Calculated properties

Calculations on O1 Se1 Zn2 (space group P4/nmm, No. 129) with SevenNet-l3i5 (machine-learned potential) yield a formation energy of -0.79 eV per atom.
Calculations on Cu3 Mo1 (space group Pmmn, No. 59) with r2SCAN meta-GGA yield a formation energy of 0.37 eV per atom.